Calculated properties

At the DD-RSH-CAM level, Ba substituting for Sb (Ba_Sb) in orthorhombic Sb2Se3 (Wyckoff position 4c, coordinated by 6 Se at an average distance of 2.95 Å) shows a closest barium–selenium distance, charge state +1 of 3.15 angstrom, a displacement of Ba from the lattice site in charge state +1 of 0.73 angstrom, a closest barium–selenium distance, charge state -1 of 3.16 angstrom and a displacement of Ba from the lattice site in charge state -1 of 0.51 angstrom.